Computed values

| formula | symmetry | method | result |
|---|---|---|---|
| intermetallic Sc2CuGa3 | P3m1 | PBEsol | bulk modulus B 96 GPa |
| ZnCd3S2Te2 | Fmm2 | PBEsol | average volume per atom 27.6 Å³/atom |